{"formula": "CuMo8", "sg": "I4/mmm, #139", "xc": "r²SCAN", "bulk elastic modulus [GPa]": 250}
{"formula": "LiGeP", "sg": "R3m, #160", "xc": "PET-OMat-S (machine-learned potential)", "bulk elastic modulus [GPa]": 35}
{"formula": "ZrCo3", "sg": "Pm-3m, #221", "case": "constrained to the ZrIr3 lattice", "xc": "GGA-PBEsol", "bulk elastic modulus [GPa]": 71}
{"formula": "ordered AlGaS2.5Se0.5", "sg": "C2, #5", "xc": "r²SCAN", "bulk elastic modulus [GPa]": 96}
{"formula": "Zn3STe2", "sg": "C222", "xc": "MACE-MPA-0 (machine-learned potential)", "bulk elastic modulus [GPa]": 56}
{"formula": "Ba2AgLiTe2F2", "sg": "P-4m2, #115", "xc": "SevenNet-l3i5 (machine-learned potential)", "bulk elastic modulus [GPa]": 39}
{"formula": "RuFeIr4", "sg": "Pmmm, #47", "xc": "SevenNet-0 (machine-learned potential)", "bulk elastic modulus [GPa]": 283}
{"formula": "Mg2CdSn3O6", "sg": "Cm, #8", "xc": "MACE-MPA-0+D3(BJ) (machine-learned potential)", "bulk elastic modulus [GPa]": 78}
{"formula": "HfWNbC3", "sg": "P3m1", "xc": "MACE-MPA-0 (machine-learned potential)", "bulk elastic modulus [GPa]": 334}
{"formula": "TaTi3C2Ge2", "sg": "Pmm2", "xc": "PET-OMat-S (machine-learned potential)", "bulk elastic modulus [GPa]": 142}
{"formula": "Al6Se5S", "sg": "P3m1", "xc": "PET-OMAD-S+D3(BJ) (machine-learned potential)", "bulk elastic modulus [GPa]": 39}
{"formula": "MnFe2PtPd2", "sg": "P2/m, #10", "xc": "PET-OMat-S (machine-learned potential)", "remark": "not the ground state", "bulk elastic modulus [GPa]": 156}